{"compound": "CSi₄", "space_group": "#12", "method": "DFT-r2SCAN", "unit-cell edge length a [Å]": 11.63, "b-axis lattice constant [Å]": 3.521, "lattice parameter c [Å]": 8.802}
{"compound": "BaCr2As2", "space_group": "I4/mmm", "system": "(101) surface, 3.8 Å film", "method": "DFT-PBEsol", "remark": "not the ground state", "density of electronic states g(E) within roughly 0.2 eV on either side of the Fermi level [states/eV per atom]": 0.447, "DOS spin polarization near E_F [%]": 40.74, "largest local spin magnetic moment μ_spin [Bohr magnetons]": 3.211}
{"compound": "Sc₂Ge₂Te₅", "space_group": "#164", "system": "neutral Va_{Ge} defect, 36-atom cell, μ_i = μ_i(pure element)", "method": "rev-vdW-DF2", "E_form [eV]": 0.24}
{"compound": "MgZnO₂", "space_group": "#26", "method": "HSEsol", "theoretical largest eigenvalue gap in the neighborhood of the Fermi level [eV]": 3.754, "theoretical electronic gap between occupied and empty levels [eV]": 3.754, "measured": "Mg0.5Zn0.5O (alloy): band gap 4.5 eV (film)"}
{"compound": "Ta₃NbP₄", "space_group": "#5", "method": "DFT-PBEsol", "cell volume per atom [Å3/atom]": 15.5}
{"compound": "Al2AsSb", "space_group": "R3m", "system": "neutral As-on-Sb antisite, 28-atom cell, from the pure elements", "method": "DFT-PBE", "E_form [eV]": -0.71}
{"compound": "ZrSeTe", "space_group": "#156", "system": "ultrathin sheet, 2-layer", "method": "PBE+D3(BJ)", "cleaving energy [J/m²]": 0.52}
{"compound": "CaMgH₄", "space_group": "#11", "system": "(100) slab, 17.3 Å thick film", "method": "HSE06+D3(BJ)", "theoretical energy band gap [eV]": 3.58}
{"compound": "GaAl₂", "space_group": "#139", "system": "(001) slab, 5.9 Å thick film", "method": "DFT-PBE", "remark": "doubtful", "density of electronic states g(E) within roughly 0.2 eV on either side of the Fermi level [states/eV per atom]": 0.499}
{"compound": "TiPtSe₄", "space_group": "#164", "system": "Sc_{Ti} defect, 1/4 substitution", "method": "PET-MAD-S 1.6 (machine-learned potential)", "remark": "doubtful: it includes the strain energy of another functional's geometry", "substitutional energy [eV]": -1.02}
{"compound": "CuAl3", "space_group": "P-3m1", "system": "neutral Cu vacancy, 36-atom cell, Cu-rich", "method": "PET-OMat-S (machine-learned potential)", "E_form [eV]": 0.58}
{"compound": "γ-MgH2", "space_group": "Pbcn", "system": "neutral Mg vacancy, 24-atom cell, H-rich", "method": "DFT-PBE", "E_form [eV]": 1.95}